- alpha-aluminum oxide (R3̄c), carbon incorporated on the aluminum sublattice next to calcium incorporated on the aluminum sublattice, charge -3, spin 1/2, about C1 symmetry, nucleus: O with 4 Al at 1.85 to 1.99 Å, 2.39 Å from the atom with the most spin: DD-PBE0 on HSE06 geometries isotropic part of the ¹⁷O hyperfine tensor -21.9 MHz, A_dip(¹⁷O) (A∥ = A_iso + 2A_dip) -5.15 MHz, ¹⁷O NQCC 2.59 MHz, spin-up minus spin-down electron count in the atom's Voronoi cell 0.031 electrons
- reaction Ru(acac)2(CO)2* + O* → Ru(CH3C(O)CHC(CH2)O)(acac)(CO)2* + OH* on Ru(10-15), acac: acetylacetonate: harmonic transition-state theory on optB88-vdW//rev-vdW-DF2 (remark: the same calculation in rev-vdW-DF2 missed its lab check on barriers; a lower path, on which other bonds change too, may exist; the barrier may be far too high, as the path may not begin at the reactant's lowest pose) log₁₀(k_1/s⁻¹), forward step, per site with θ = 1 for each adsorbed reactant, T = 200 °C -3.0, log₁₀(k_1/s⁻¹), forward step, per site with θ = 1 for each adsorbed reactant, T = 300 °C -0.3, log₁₀(k_1/s⁻¹), forward step, per site with θ = 1 for each adsorbed reactant, T = 400 °C 1.7
- zirconium silicate (ZrSiO₄) (I4₁/amd), nitrogen incorporated on the oxygen sublattice next to nitrogen incorporated on the oxygen sublattice, charge -1, spin 1/2, about C1 symmetry, nucleus: Si with 3 O at 1.62 to 1.63 Å and 1 N at 1.71 Å, 1.71 Å from the atom with the most spin: PBEsol on HSE06 geometries (remark: this charge is never the stable one; the isotropic part lacks core polarization) ²⁹Si Fermi contact term 24.5 MHz, ²⁹Si anisotropic HFCC A_aniso (A∥ = A_iso + 2A_aniso) 1.02 MHz
- gaseous AlF3, name: aluminium trifluoride: G0W0@ωB97X-D3(BJ)//ωB97X-D3(BJ) electron binding energy of occupied level 1, numbered downward from the highest with degenerate levels taken together 15.4 eV
- HfO2/SiO2 on Si(110), Si dangling bond (backed by three Si, a centre of the Pb family) near the interface, 0.6 Å into the Si from interface 4, the lower (110) face of Si against SiO2, total charge 0, reaction: Si• + H2 → Si-H + H: r²SCAN (remark: one path at one site in one model; the released atom ends up bonded, not free; only H's modes are counted; the same calculation in HSE06 missed its lab check) ZPE correction to the forward barrier (H) -0.102 eV, zero-point energy contribution to the forward reaction barrier for deuterium -0.072 eV, ZPVE correction to the reverse reaction barrier with H -0.148 eV, zero-point vibrational energy correction to the reverse activation barrier, deuterium isotope -0.105 eV, ZPE correction to the reaction energy (H) 0.047 eV, ZPE correction to the reaction energy (D) 0.033 eV
- β-Si₃N₄(0001) with respective NH₂ and NH surface densities of 6.0 and 6.0 nm⁻², reaction N-H* + P(NMe2)3 → N-P(NMe2)2* + HNMe2 (first ligand exchange), 1.50 nm² supercell: r²SCAN+rVV10 ZPE contribution to E_a (from the adsorbed state) -0.01 eV, zero-point correction to E_TS − E(separated reactants) -0.01 eV, ZPE correction to E_ads (before reaction) 0.01 eV, zero-point contribution to the reaction energy, with reactants and products each at infinite separation -0.01 eV
- hydroxylated (001) face of anatase-phase TiO₂ bearing 4.7 terminal OH groups per square nanometer, surface Ti atom (bonded to 5 O, and to N of the adsorbate; 1.6 Å below the adsorbate-free surface's top heavy atom) beside intact adsorbed trisilylamine, adsorbate coverage of 0.78 per nm²: PBEsol ΔSCF on r²SCAN+rVV10 geometries (remark: its lab check passed, but had no case like this; the real surface's full reconstruction is left out; less sure for a transition metal in a compound) Ti 2p3/2 chemical shift referenced to the substrate's own Ti 2p3/2 line -0.08 eV
- (101̄4)-oriented MgCl₂ surface, reaction Mg* + 2 Cl* + Hdmae(g) → Mg vacancy + MgCl(dmae)(g) + HCl(g) (dmae = 2-dimethylaminoethoxide) at a top Mg atom (originally bonded to 5 Cl), 1.56 nm² surface cell: r²SCAN+rVV10 (remark: this method missed its lab check on which materials etch) overall reaction energy, normalized per atom removed 3.35 eV
- reaction Rh(acac)(cod)* → Rh(cyclo[CH2CH2CHCHCH2CHCHCH])(acac)* + H* on Rh(211), acac: acetylacetonate, cod: 1,5-cyclooctadiene: harmonic transition-state theory on optB88-vdW//rev-vdW-DF2 (remark: the same calculation in rev-vdW-DF2 missed its lab check on barriers; an adsorbate's ring lies on the surface, and has nearly left its metal) log10 of the reverse rate constant in s⁻¹ at 300 °C, per site at unit coverages 0.8
- α-quartz silica, aluminum incorporated on the silicon sublattice next to tin incorporated on the silicon sublattice, charge 0, spin 1/2, about C1 symmetry, nucleus: Sn with 4 O at 1.89 to 1.98 Å, part of the defect, 1.98 Å from the atom with the most spin: HSE06 (remark: HSE06, which gave the structure, may spread the hole too far; the isotropic part lacks core polarization) Fermi contact term of the ¹¹⁹Sn hyperfine interaction 310 MHz, anisotropic part (A∥ − a)/2 of the ¹¹⁹Sn hyperfine interaction 8.94 MHz
- amorphous In-Ga-Zn oxide (In:Ga:Zn = 10:1:1), Zn atom (neighbours O at 1.81, 1.88 and 1.98 Å; nearest metal In at 2.94 Å; 2.48 Å from the defect) at an O vacancy (charge +2; the missing O was bonded to 2 In and 1 Zn; nearest metals In at 2.4 Å, Zn at 2.5 Å, In at 2.6 Å, In at 3.3 Å and In at 3.6 Å): r²SCAN (remark: such values missed their lab check; a learned potential made the glass; the structure isn't a minimum in HSE06; includes a lasting rearrangement of the glass) ⁶⁷Zn C_Q 49.9 MHz, quadrupolar asymmetry parameter η_Q 0.75
- O diffusion from a deeper to a shallower site at Si/Ti-terminated Ti₅Si₃(0001), oxygen overlayer of 10.4 atoms/nm² (5 per cell), most loosely bound atom migrating from its most stable interstitial site in the top 2.15 Å to its most stable adsorption site, others left adsorbed: BEEF-vdW on rescaled rev-vdW-DF2 geometries (remark: not checked against measurements; the saddle leads to a state with another adatom moved) E_a (overall, without ZPE) 2.36 eV
- amorphous In-Ga-Zn-O (In:Ga:Zn = 2:1:2), O atom (bonded to 1 In, 1 Ga and 2 Zn; 3.73 Å from the defect) at an O vacancy with one H 3.5 Å away (charge -1; as H on metal; the missing O was bonded to 1 In, 1 Ga and 1 Zn; the metals nearest to the vacant site are Zn at 1.7 Å, In at 1.9 Å, In at 2.4 Å, Zn at 3.3 Å and In at 3.4 Å): LAK on r²SCAN geometries (remark: such values missed their lab check; a learned potential made the glass; it may ionize in a larger cell; metals trap two of the electrons, and in HSE06 such forms are almost never as stable as charge +1) NQCC C_Q for ¹⁷O 0.83 MHz
- Zn interstitial in a-Ir₄₅Ta₅₅, starting positions at the largest voids, after relaxation, mean over sites: RPBE on r²SCAN geometries (remark: the same calculation in r2SCAN missed its lab check; a learned potential made the glass; other atoms move most in some hops; single hops understate the barrier to diffusion) smallest single-jump activation barrier 1.32 eV
- Mn_Ru at the Σ7 (321)[1̄11] STGB in CsCl-type RuAl, solute coverage of 3.0 nm⁻²: LDA + Landauer transport (remark: the same calculation in r2SCAN missed its lab check on pure metals' clean boundaries; what a magnetic solute adds depends strongly on the functional; may not be converged) specific resistance, ↑ spin channel only 2.05 fΩ m², specific resistance of the spin-down channel 3.32 fΩ m²
- gaseous formaldehyde (HCHO), O atom (bonded to C), isolated, in vacuum: all-electron r²SCAN ΔSCF on r²SCAN+rVV10 geometries O 1s XPS peak shift in binding energy, referenced to O with 2 bonded H neighbours in H₂O vapour -0.45 eV